Computed values

Within phonons at Γ and the response to a field (r²SCAN), CuAuGa2Te4 (space group Pc) (temperature: 600, bands: hse06, carriers: holes, doping: 19) is found to have a static dielectric constant used in AMSET of 14.4 and an effective polar optical phonon energy ħω_po of 18 meV.

Within phonons at Γ and the response to a field (r²SCAN+rVV10), Ca4SbBr5 (space group I41/amd) (temperature: 300, bands: hse06, carriers: holes, doping: 19) is found to have a static dielectric constant used in AMSET of 8.9 and an effective polar optical phonon energy ħω_po of 25 meV.